{"compound": "(Y, Sb) co-doped rutile TiO₂ with 1 Y and 1 Sb on Ti sites in 16 formula units", "system": "lowest-energy config. found, zero-stress cell, s.g. Cm, ideal-rutile axes a ≤ b, monodomain, const. strain, 0 K", "method": "r²SCAN+rVV10 with PBEsol's Born charges and ε∞", "remark": "this method missed its lab check; the rutile cell can't hold a distortion that may lower it; a very soft mode makes the permittivity uncertain along one axis; functionals disagree on how polar it is; the cell is polar, so this may be a frozen ferroelectric's response; undoped rutile TiO2 comes out much too soft", "lowest principal static dielectric constant": 185, "middle eigenvalue of ε_static": 270, "static dielectric constant εs (largest principal component)": 710}
{"compound": "SrTiO₃–SrZrO₃ perovskite superlattice with (001) orientation", "system": "3/1 SL, zero-stress cell, space group 7 (Pc), pseudocubic frame, a ≤ b, single domain at 0 K, mechanically clamped", "method": "LDA", "remark": "the same calculation in r2SCAN+rVV10 missed its lab check; the cell is polar, so this may be a frozen ferroelectric's response; its symmetry isn't settled; omits the quantum motion that keeps real SrTiO3 non-polar", "lowest principal static dielectric constant": 95.9, "middle eigenvalue of ε_static": 201, "lower bound on the highest principal static permittivity": 260}
{"compound": "rutile TiO2 with 4 V for Ti and 1 Ti vacancy in 16 formula units", "system": "lowest arrangement found, stress-free, space group C2, the ideal rutile cell's axes a ≤ b, single domain at 0 K and fixed strain", "method": "LDA", "remark": "the same calculation in r2SCAN+rVV10 missed its lab check; a very soft mode makes the permittivity uncertain along one axis; functionals disagree on how polar it is; the cell is polar, so this may be a frozen ferroelectric's response; undoped rutile TiO2 comes out much too soft", "lowest principal static dielectric constant": 136, "middle eigenvalue of ε_static": 181, "static dielectric constant εs (largest principal component)": 560}
{"compound": "perovskite CaTiO3 with 2 Na for Ca and 2 Nb for Ti in 8 formula units", "system": "one quasi-random cell, stress-free, space group P1, pseudocubic axes a ≤ b ≤ c, single domain at 0 K and fixed strain", "method": "r²SCAN+rVV10 with PBEsol's Born charges and ε∞", "remark": "this method missed its lab check; the perovskite cell's tilts and polarity may come from its cation order; the cell is polar, so this may be a frozen ferroelectric's response; its force constants are noisier than usual; r2SCAN+rVV10 overestimates undoped CaTiO3's permittivity", "lowest principal static dielectric constant": 69.7, "middle eigenvalue of ε_static": 156, "static dielectric constant εs (largest principal component)": 204}
{"compound": "perovskite BaTiO3 with 1 Mg for Ti and 1 O vacancy in 8 formula units", "system": "lowest arrangement found, stress-free, space group Cm, pseudocubic axes a ≤ b ≤ c, single domain at 0 K and fixed strain", "method": "PBEsol", "remark": "the same calculation in r2SCAN+rVV10 missed its lab check; the cell is polar, so this may be a frozen ferroelectric's response", "lowest principal static dielectric constant": 34.2, "middle eigenvalue of ε_static": 88.5, "static dielectric constant εs (largest principal component)": 111}
{"compound": "CaTiO₃–CaZrO₃ perovskite superlattice with (111) orientation", "system": "alternating slabs of 3 and 1 cation planes, no applied stress, P21/c, pseudocubic basis (a ≤ b ≤ c), constant-strain value for one domain at 0 K", "method": "LDA", "remark": "the same calculation in r2SCAN+rVV10 missed its lab check; r2SCAN+rVV10 overestimates undoped CaTiO3's permittivity", "lowest principal static dielectric constant": 87.4, "middle eigenvalue of ε_static": 100, "static dielectric constant εs (largest principal component)": 100}